Calculated properties

r2SCAN+rVV10 predicts that a film of ScAs(100) on ZnSe(110) has a minimum interfacial distance of 2.54 Å and an interface dipole barrier of -0.70 eV.
r2SCAN+rVV10 predicts that a film of ZrS(001) on t-HfO$_2$(001) has a minimum interfacial distance of 2.22 Å and an interface dipole barrier of -0.41 eV.
r2SCAN+rVV10 with HSE06 band edges predicts that P4/mmm NbIr(110) on R-3m CaGa2As2(10-14) (remark: this method failed a lab check: a barrier's change between two metals on one substrate) has an n-type Schottky barrier height of 0.78 eV and a p-type Schottky barrier height of -0.38 eV.
r2SCAN+rVV10 with HSE06 band edges gives Pmmn Cu3Sn(001) on Fm-3m BaO(100) (remark: this method failed a lab check: a barrier's change between two metals on one substrate) an n-type Schottky barrier height of 1.15 eV and a p-type Schottky barrier height of 2.08 eV.
HSE06 + SOC predicts that the Ge/ZnSTe (Te fraction 0.5) interface, (110) orientation, at the in-plane lattice constant of Ge has a VBM of Ge relative to ZnS$_{0.5}$Te$_{0.5}$ of 1.050 eV, a calculated bandgap of Ge of 0.716 eV and a calculated bandgap of ZnS$_{0.5}$Te$_{0.5}$ of 2.200 eV.
r2SCAN with HSE06 band edges predicts that a ZrSi$_2$ contact on Si(110), with interfacial Sn (remark: this method failed its lab check) has an n-type Schottky barrier height of 0.46 eV and a p-type Schottky barrier height of 0.66 eV.
r2SCAN with HSE06 band edges predicts that a NiSi contact on AlN(000-1) (remark: this method failed its lab check) has an n-type Schottky barrier height of 2.29 eV and a p-type Schottky barrier height of 3.32 eV.
r2SCAN+rVV10 with dielectric-dependent hybrid r2SCAN band edges predicts that the ZnSiAs$_2$(110)/Ga$_2$AsP(112) [zincblende (110)] heterointerface, lattice match 2 (remark: not checked against measurements) has a VBM of ZnSiAs$_2$ relative to Ga$_2$AsP of 0.07 eV and a CBM of ZnSiAs$_2$ relative to Ga$_2$AsP of -0.01 eV.
a dielectric-dependent hybrid + SOC predicts that the LaScO$_3$/BaSnO$_3$ interface, (001) orientation, at the in-plane lattice constant of BaSnO$_3$ has a VBM of LaScO$_3$ relative to BaSnO$_3$ of 0.493 eV, a calculated bandgap of LaScO$_3$ of 6.044 eV and a calculated bandgap of BaSnO$_3$ of 3.031 eV.
DFT-r2SCAN gives an a-InPO$_4$ gate dielectric on GaN (remark: a learned potential made the glass) a density of the insulating layer of 3.794 g cm⁻³ and an insulator ε$_∞$ of 2.594.
r2SCAN+rVV10 gives a film of Hf(0001) on RbHoO$_2$(10-14) a minimum interfacial distance of 2.07 Å and an interface dipole barrier of 4.36 eV.
r2SCAN+rVV10 with HSE06 band edges predicts that Y$_3$Ge$_5$(011) on top of ZnSe(100) (remark: this method failed a lab check: a barrier's change between two metals on one substrate) has an n-type Schottky barrier height of 0.95 eV and a p-type Schottky barrier height of 1.39 eV.